According to HSE06 on r2SCAN geometries, a Zn atom (bonded to 4 O at 1.92 to 2.04 Å) in amorphous In-Ga-Zn oxide (In:Ga:Zn = 2:1:3) (defect-free, quenched sample 7) (remark: such values missed their lab check; a learned potential made the glass) has a ⁶⁷Zn quadrupole coupling constant (C_Q) of 20.0 MHz.

At the HISS + one-dimensional multiphonon theory with HSE06 coupling level, a strontium–vacancy defect pair (Sr_{Hf}–V_{O}) in m-HfO₂ (on the O site with 3 Hf neighbours at a mean 2.08 Å, net spin 1 μB at charge -1 and 0 μB at charge -2) (remark: other routes probably dominate; such values missed their lab check badly, and real capture can be far faster) shows a direct multiphonon electron capture cross-section at 300 K, charge state -1 of 7.7e-19 cm².

According to ωB97M-V/SMD//B3LYP-D4 with no outer waters, aqueous-phase [Pt(CH₃N₅)(OH)₄(H₂O)] (octahedral, singlet, ligand bound by 1 ring N, protonated at ring N; ligand, in any protonation state: 5-aminotetrazolate) has an energy of the highest occupied molecular orbital of -9.498 eV, an energy of the lowest unoccupied molecular orbital (which may be diffuse) of 0.351 eV, a Gibbs energy of solvation in a continuum solvent of -171.2 kJ/mol and a dipole moment μ of 12.47 D.

According to ωB97M-V/SMD//B3LYP-D4 with 12 explicit outer waters, the aqueous [Ti(C₃H₂O₄)₂(OH)₂]²⁻ ion (octahedral, singlet, ligand bound by 4 carboxyl O; ligand, in any protonation state: malonate) has a sum of IAO charges on the outer-shell water molecules of -0.39 e.

According to HSE06 ΔSCF on r2SCAN geometries, an In atom (with a share of the trapped electrons; neighbours O at 2.20, 2.23, 2.25 and 2.28 Å; nearest metal Zn at 2.56 Å; 2.7 Å from the defect) at interstitial H (charge -1; as a hydroxyl; nearest metals Zn at 2.5 Å, Zn at 2.7 Å, In at 2.7 Å, In at 3.0 Å and In at 3.0 Å) in amorphous In-Zn mixed oxide with a molar In-to-Zn ratio of 2:1 (remark: not checked against measurements; a learned potential made the glass; the structure isn't a minimum in HSE06; it may ionize in a larger cell; metals trap two of the electrons, and in HSE06 such forms are almost never as stable as charge +1; includes a lasting rearrangement of the glass; without the cell's charged background, about 0.2 eV higher per unit of positive charge) has an In 3d BE shift vs. mean In BE of the defect-free film of -0.43 eV.

According to PBEsol on r2SCAN geometries, Sn migration by the vacancy mechanism in HfN [Fm-3m] (on N's site, paired with a vacancy of N) (remark: the same calculation in r2SCAN missed its lab check) has an activation energy for diffusion with a frozen-in vacancy concentration of 2.92 eV.

According to harmonic transition-state theory on optB88-vdW//rev-vdW-DF2, the reaction SiH3CH3* → CH3* + SiH3* on Si-terminated CoSi2(111) precovered with 3.4 acac per nm² (1.49 nm² cell, acac: acetylacetonate) (remark: the same calculation in rev-vdW-DF2 missed its lab check on clean surfaces' barriers; the layer has a lower arrangement that the search missed; the surface itself rearranges; the layer rearranges into a higher form than its reference, and a lower one may exist; the barrier may be too low, as DFT didn't follow the whole path) has a log10 of the reactive sticking coefficient at 300 °C, neglecting site blocking by the layer of -20.1.

At the DD-PBE0 on HSE06 geometries level, S on Si's site next to interstitial Ni in diamond cubic Si [Fd-3m] (charge +1, spin 1/2, about C1 symmetry, nucleus: Ni with 1 S at 2.22 Å and 5 Si at 2.28 to 2.57 Å, part of the defect and with the most spin) (remark: transition-metal guests' couplings missed their lab check; the orbital term is left out, and may be large) shows a ⁶¹Ni anisotropic hyperfine interaction constant b (A_∥ = a + 2b) of 13.0 MHz.

At the r2SCAN level, an O atom (of a hydroxyl; neighbours Zn at 2.06 Å (which has 4 O), Ga at 2.07 Å (6 O), In at 2.50 Å (4 O); H at 0.971 Å; 0.97 Å from the defect) at interstitial H (charge -1; as a hydroxyl; nearest metals Ga at 2.4 Å, Zn at 2.5 Å, In at 2.6 Å, Zn at 2.8 Å and Zn at 2.8 Å) in amorphous In-Ga-Zn-O (In:Ga:Zn = 1:3:2) (remark: not checked against measurements; a learned potential made the glass; metals trap two of the electrons, and in HSE06 such forms are almost never as stable as charge +1; without the cell's charged background, about 0.2 eV higher per unit of positive charge; with the core hole its sign may differ) shows an initial-state O 1s binding energy relative to the average for oxygen in the defect-free film of 0.83 eV and a defect-induced initial-state shift in the O 1s binding energy of the same atom of 0.91 eV.

According to r2SCAN+rVV10, the reaction S-S + H2O → S-OH + H-S of one molecule with one S-S bond in non-crystalline GeS₂ (at one 2.05 Å bond picked as typical, with the attacked S bonded to 1 S and 1 Ge, and the leaving S to 1 S and 1 Ge at an angle of 101° to the bond) (remark: barely checked against measurements; a learned potential made the glass; probably about 0.2 eV too low, to judge by coupled cluster on molecules; the highest of 2 saddles) has a saddle-point energy (isolated molecule + pristine glass taken as zero) of 2.47 eV and an activation energy relative to the molecule's lowest-energy state next to the bond of 2.85 eV.

At the r2SCAN level, cleavage through a sheet of interstitial O in the (111) plane of Rh [Fm-3m] (4.0 O per nm² or 1 per 4 primitive cells of the plane, neutral cell, cut between atomic planes 2.19 Å apart) (remark: r2SCAN probably overstates the clean faces' magnetism) shows a decohesion stress at 0.25 Å opening without atomic relaxation of 24.5 GPa, a decohesion stress at 0.38 Å opening without atomic relaxation of 26.5 GPa, a decohesion stress at 0.45 Å opening without atomic relaxation of 26.2 GPa, a decohesion stress at 0.65 Å opening without atomic relaxation of 22.8 GPa, a decohesion stress at 0.9 Å opening without atomic relaxation of 17.2 GPa and a decohesion stress at 1.4 Å opening without atomic relaxation of 8.19 GPa.

According to r2SCAN ΔSCF on r2SCAN+rVV10 geometries, a Si atom (in C4H12NSi; bonded to 2 C and N, and to C of the surface) of reacted SiMe3(NMe2) (split into C4H12NSi (on C and Si) and CH3 (on Si)) on clean 4H-SiC(112̄0) surface (coverage 0.93 per nm²) (remark: not checked against measurements; other products may be lower) has a chemical shift of the silicon 2p3/2 binding energy relative to Si with one N and 3 C neighbours in N,N-dimethyltrimethylsilylamine vapour of 0.96 eV, an initial-state effect on the silicon 2p3/2 binding-energy shift with respect to Si bound to N and 3 C in gas-phase DMATMS of 2.66 eV and a final-state (screening) contribution to the Si 2p3/2 binding-energy shift relative to Si bonded to N and 3 C in gaseous SiMe3(NMe2) of -1.70 eV.